Simulation summary

r2SCAN+rVV10 gives triclinic UTe2Br2 [P-1] a hole effective mass at 10 degrees from the crystallographic c direction of 1.6 m₀, a hole eff. mass (13° from a) of 5.4 m₀ and a hole effective mass perpendicular to the ac plane of 27 m₀.
r2SCAN gives monoclinic Ag2HgGeS4 [Pc] an effective hole mass along a direction tilted 4° from the normal to the a–b plane of 0.97 m₀, a m*_h,b of 1.2 m₀ and a hole eff. mass (4° from a) of 1.6 m₀.
r2SCAN+rVV10 gives triclinic C16H16BClFeO3 [P-1] an effective mass of holes at 12° to the b-axis of 16 m₀ and a hole effective mass at 28° from the normal to the bc plane of 41 m₀.
r2SCAN+U gives Na2MgNiF6 [P21/c] a m*_h,b of 15 m₀, a hole eff. mass (3° from a) of 17 m₀ and an effective hole mass along a direction tilted 3° from the normal to the a–b plane of 40 m₀.
r2SCAN gives monoclinic GeIrTe [P21] a m_h* along [10−1] of 0.34 m₀, a m*_h,b of 0.49 m₀ and a m_h* along [101] of 0.93 m₀.
r2SCAN gives orthorhombic RbHfTiN3 [Cmcm] a c-axis hole effective mass of 0.60 m₀, a hole eff. mass (a direction) of 0.73 m₀ and a m*_h,b of 0.82 m₀.
r2SCAN+U predicts that orthorhombic Fe4O3F5 [Imm2] has a hole eff. mass (a direction) of 4.5 m₀ and a m*_h,b of 28 m₀.
r2SCAN gives orthorhombic Y4GaSbS9 [Aea2] a hole eff. mass (a direction) of 1.9 m₀, a m*_h,b of 2.5 m₀ and a c-axis hole effective mass of 6.9 m₀.
r2SCAN gives orthorhombic Ca3SiO [Imma] a m*_h,b of 0.14 m₀, a c-axis hole effective mass of 0.18 m₀ and a hole eff. mass (a direction) of 0.18 m₀.
r2SCAN+rVV10 gives tetragonal NH4AlCl4 [I41/a] a hole eff. mass (ab plane) of 7.5 m₀ and a c-axis hole effective mass of 10 m₀.
r2SCAN predicts that trigonal DyErAg2O4 [P-3m1] has a hole eff. mass (ab plane) of 1.9 m₀ and a c-axis hole effective mass of 6.2 m₀.
r2SCAN+rVV10 predicts that triclinic C16H20INO2 [P-1] has a hole eff. mass (a direction) of 2.1 m₀.